hydroxylated wurtzite ZnO(0001), with 5.6 bridging OH per nm², surface Zn atom (bonded to 3 O, and to N of the adsorbate; 1.1 Å below the adsorbate-free surface's top heavy atom; one of 2 alike) beside the adsorbed product of the step O-H* + ZrCp(NMe2)3 → O-Zr(C5H5)(NMe2)2* + HNMe2, coverage 0.92 per nm²
functional: r2SCAN ΔSCF on r2SCAN+rVV10 geometries
remark: its lab check passed, but had no case like this; the slab has an unscreened polarization field; the product may have lower forms
relaxation contribution to the Zn 2p3/2 chemical shift with respect to the substrate peak: -0.06 eV